Calculated properties

r2SCAN+rVV10 predicts that the reaction O-H* + O-SiH3* → (O)2SiH2* + H2 (later ligand exchange; following O-H* + SiH3(NiPr2) → O-SiH3* + HNiPr2; the grafted Si is bonded to one O of the surface) on OH- and H-passivated Si(100)-2×1 with one of each per dimer, lined up on opposite sides of the dimer row (1.18 nm² supercell) (remark: may be largely strain) has a change in the cell's outward dipole (after the step, with any gaseous product gone, from the surface before the step) of -0.10 e Å. r2SCAN gives an unsupported (100) film with a thickness of 4.88 nm, made of PtAl (P2₁3, #198) (40-atomic-layer slab, Al/Pt termination on both sides, each cleaved 0.92 Å above the next Al/Pt layer, in-plane current along the more conductive <100> direction at 300 K, from atomic-sphere projections) a share of the ballistic conductance (layer 7 from the top, Al/Pt) of 1.9 %, a share of the ballistic conductance (layer 8 from the top, Al/Pt) of 1.9 %, a share of the ballistic conductance (layer 9 from the top, Al/Pt) of 1.7 %, a share of the ballistic conductance (layer 10 from the top, Al/Pt) of 1.9 %, a share of the ballistic conductance (layer 11 from the top, Al/Pt) of 1.8 % and a share of the ballistic conductance (layer 12 from the top, Al/Pt) of 1.9 %. CCSD(T)//ωB97X-D3(BJ) predicts that the gas-phase dissociative ionization e⁻ + GaMe(NMe2) → GaMe + NMe2⁺ (rearranged) + 2 e⁻ (remark: not checked against measurements) has a thermochemical threshold energy at 0 K of 7.35 eV. HSE06 predicts that the (Ti_Mg–V_Mg) defect complex in MgO (charge +1, spin 1/2, about Cs symmetry, nucleus: O with 6 Mg at 2.08 to 2.14 Å, 2.94 Å from the atom with the most spin, mean of 2 alike) (remark: HSE06, which gave the structure, may spread the hole too far) has an isotropic ¹⁷O hyperfine coupling a of -2.11 MHz, an axial ¹⁷O hyperfine coupling b (A∥ = a + 2b) of -4.98 MHz, a quadrupole coupling eQVzz/h of ¹⁷O of -0.72 MHz, a field-gradient asymmetry η of 0.56, a net spin on the atom (in its Voronoi cell) of 0.027 electrons and a net s spin on the atom (in its PAW sphere) of 0.001 electrons. r2SCAN on HSE06 geometries predicts that the point defect Co_La in hexagonal La₂O₃ (charge -2, spin 1, about C1 symmetry, nucleus: O with 1 Co at 1.91 Å and 3 La at 2.39 to 2.43 Å, 1.91 Å from the atom with the most spin, mean of 2 alike) (remark: in a test radical the isotropic part was over 25% off the all-electron value) has an isotropic ¹⁷O hyperfine coupling a of -3.20 MHz and an axial ¹⁷O hyperfine coupling b (A∥ = a + 2b) of -2.33 MHz. HSE06 gives B on Si's site next to interstitial Cu in alpha-quartz SiO2 (P3221) (net spin 1 μB at charge -1 and 0 μB at charge -2, in a metastable form at charge -2) (remark: one charge is never the lowest (negative U); such values missed their lab check) an emission width at 0 K (hole capture at charge -2) of 0.66 eV. ωB97M-V/SMD//B3LYP-D4 gives Al–As bond oxidation in Al(OH)₂(H₂O)-AsH₂ (AlAs cluster model) by aqueous H₂O₂ (multistep oxidation in 1 M etchant with 3 extra explicit solvent waters) (remark: this method missed its lab check; includes the metal's uptake of water; the metal may hold too few waters) an electronic energy of the reactant complex relative to the separated reactants of -73.9 kJ/mol, an electronic energy of the first transition state relative to the separated reactants (Al-O forms) of -51.9 kJ/mol, an electronic energy of the first intermediate relative to the separated reactants (with the bond whole and a new group other than water on the metal) of -61.7 kJ/mol, an electronic energy of the second transition state relative to the separated reactants (2 H transfers) of -34.2 kJ/mol, an electronic energy of the second intermediate relative to the separated reactants (with the bond whole and a new group other than water on the metal) of -59.3 kJ/mol and an electronic energy of the third transition state relative to the separated reactants (As-O forms, Al-As breaks, O-O breaks and H transfer) of -14.8 kJ/mol. r2SCAN+rVV10 predicts that In_n (n = 3) on O-precovered W(110) (½ ML O in threefold hollows, 2×1 periodicity) (most stable isomer lying flat on the surface) has a shortest In-In distance within the cluster of 3.06 Å, a shortest distance to a surface O atom of 2.61 Å, a net Bader charge on the cluster of 1.01 e, a net Hirshfeld spin moment on the cluster of 0.0 μB and an adhesion energy against the free cluster frozen in this shape (positive if bound) of 5.76 eV. B3LYP-D4/C-PCM gives the fourth intermediate in the aqueous cleavage of the Si-O bond of SiF3-OGa(OH)2(H2O) (a cluster model of a silicate of Ga) by HF (3 further explicit waters, etchant at 1 mol/L, associative path; at this point: adduct) a Si-O distance (bond to the leaving group) of 1.863 Å. LAK on r2SCAN geometries predicts that an O atom (bonded to 1 In, 1 Ga and 1 Zn at 1.87 to 2.12 Å) in amorphous 2:1:2 indium-gallium-zinc oxide (quenched sample no. 5, free of defects) (remark: such values missed their lab check; a learned potential made the glass) has a quadrupole coupling C_Q of ¹⁷O of 5.06 MHz. PBEsol gives the band of the antisymmetric Mo-O stretch of O bonded to two Hf and Mo (mixed with the symmetric Hf-O stretch of O bonded to two Hf and Mo; the lower in wavenumber of 2 such; one mode per cell) at the reacting site after the step O-H* + O-MoO2Cl* → (O)2MoO2* + HCl (earlier: MoO2Cl2 binds at O-H and loses Cl as HCl) on hydroxylated monoclinic HfO2(001), with 7.6 bridging OH per nm² (1.1 nm² cell) (remark: not checked against measurements; the product may have lower forms; less sure, as it couples to atoms that were held; rough, from few k-points) an infrared intensity (per cell, summed over both in-plane directions) of 400 km/mol. r2SCAN+rVV10 + harmonic transition-state theory on rescaled r2SCAN geometries and vibrations predicts that Ar migration by the interstitial mechanism in Ti2N (P42/mnm) (in the fastest direction, along [001]) (remark: not checked against measurements; one saddle of the network is mostly a move of host atoms, with an assumed prefactor; in at least one functional the barrier is too small to resolve; rough, as the barrier is comparable to kT) has a log10 of the diffusivity in m²/s (100 °C) of -7.7, a log10 of the diffusivity in m²/s (400 °C) of -7.5, a log10 of the diffusivity in m²/s (800 °C) of -7.5, an activation energy of diffusion (Arrhenius slope at 400 °C) of 0.02 eV and a log10 of the diffusion prefactor D0 in m²/s (400 °C) of -7.4. r2SCAN+rVV10 on r2SCAN geometries gives Co interstitial in a-La₂Hf₂O₇ (defect charge +1, E_F at mid-gap, mean over cells (lowest-energy site in each)) (remark: not checked against measurements; a learned potential made the glass; the glass settled further in some cells) a solution energy (against bulk Co) of 1.06 eV and a solution energy (against a free Co atom) of -3.83 eV. r2SCAN ΔSCF on r2SCAN+rVV10 geometries gives a Zn atom (in C2H5Zn; bonded to C, and to 3 S of the surface) of the adsorbed product of the step S-H* + ZnEt2 → S-ZnEt* + C2H6 on zinc-blende ZnS(110) with one H₂S per top-layer Zn, one third dissociated to SH + H (adsorbed at an areal density of 0.82/nm²) (remark: its lab check passed, but had no case like this; the surface is metastable, as it has a lower form; its calibration, in a metal, may not carry over; the product may have lower forms) a core-level Zn 2p3/2 binding energy (from the vacuum level of the adsorbate-free surface, calibrated to one measured line) of 1025.91 eV. HSE06 on r2SCAN+rVV10 geometries predicts that Ba/Ta co-doped orthorhombic Pbcn Hf₀.₅Zr₀.₅O₂ with 6.25% Ba and 12.5% Ta on the cation sites (fully relaxed, single Hf₁₃Zr₁₃Ta₄Ba₂O₆₄ SQS) (remark: not checked against measurements) has an energy relative to the polar Pca21 phase of -48.0 meV per formula unit. r2SCAN gives an O atom (bonded to 1 Ga and 3 Zn; 3.22 Å from the defect) at an O vacancy (charge +2; the missing O was bonded to 2 Ga and 1 Zn; nearest metals Zn at 1.8 Å, Ga at 2.1 Å, Ga at 2.6 Å, Zn at 3.0 Å and Ga at 3.3 Å) in amorphous oxide of Ga and Zn in the atomic ratio 2:1 (remark: not checked against measurements; a learned potential made the glass; without the cell's charged background, about 0.2 eV higher per unit of positive charge; with the core hole its sign may differ) an initial-state O 1s binding-energy shift (relative to its element's mean in the defect-free film) of 1.03 eV and an initial-state O 1s binding-energy shift (relative to the same atom without the defect) of 0.02 eV.